Calculated properties

| Formula | Space group | Functional | ΔHf [eV/atom] |
|---|---|---|---|
| tetragonal UFe2Ge2 | I4/mmm | r²SCAN | -0.27 |
| monoclinic MnTeO4 | P2/c | r2SCAN+U | -1.51 |
| La2PtGa7 | P4mm | r²SCAN | -0.77 |
| tetragonal LaAuSi3 | I4mm | r²SCAN | -0.50 |
| monoclinic LiAgGaF5 | C2/c | r²SCAN | -2.56 |
| triclinic C24H20N2O10 | P1 | r2SCAN+rVV10 | -0.39 |
| MgPd2Pt4 | C2/m | r²SCAN | -0.32 |
| orthorhombic K2TiTeSe2 | Cmcm | r2SCAN+rVV10 | -1.34 |
| Nb2SnC | C2/m | r²SCAN | -0.43 |
| tetragonal K2SiTe5 | I4/mcm | r2SCAN+rVV10 | -0.60 |
| CoNi2Cu | Pmmm | r²SCAN | 0.04 |
| orthorhombic SrPd5Ag7 | Imm2 | r²SCAN | -0.19 |
| tetragonal PbCu2GeS4 | I-42m | r²SCAN | -0.42 |
| monoclinic Hf2Mn7 | C2 | r²SCAN | -0.06 |
| tetragonal Fe2Rh4ZnGa | P4/mmm | r²SCAN | -0.51 |
| monoclinic PbCm2Si2S8 | Cc | r²SCAN | -1.37 |
| tetragonal ScHfZnIn | P4mm | r²SCAN | -0.34 |
| tetragonal ordered LaRh2Sb1.5As0.5 | P-4m2 | r²SCAN | -0.97 |
| C19H3Cl9N2S2 | P-1 | r2SCAN+rVV10 | 0.04 |
| K2SrHfTe4 | P2/m | r2SCAN+rVV10 | -1.36 |
| tetragonal Rb2CuCl4·2H2O | P42/mnm | r²SCAN | -1.36 |
| tetragonal VCo6Si | P4/mmm | r²SCAN | -0.08 |
| Pm6UO12 | R-3 | r²SCAN | -3.71 |
| monoclinic BaCa4Rh | C2/c | r²SCAN | -0.17 |
| monoclinic Ag5MnBr12 | C2/m | r2SCAN+rVV10 | -0.43 |
| C8H12N2O5 | P-1 | r2SCAN+rVV10 | -0.47 |
| cubic CrMnFeGe | F-43m | r²SCAN | -0.05 |
| Mg6Zn2Al | Immm | r²SCAN | -0.03 |
| orthorhombic Ca2AuGe2Si | Fmmm | r²SCAN | -0.67 |
| rhombohedral BaNiIrGa | R3m | r²SCAN | -0.36 |
| cubic LiCeNi4 | F-43m | r²SCAN | -0.27 |
| orthorhombic ZrPdSn | Pnma | r²SCAN | -0.72 |